LDA on PBEsol geometries gives randomly distributed N interstitials in cubic nickel disilicide [Fm-3m, No. 225] (5.8 per 100 lattice sites) (remark: not fully relaxed) a density of states at the Fermi level of 0.26 states/(eV atom).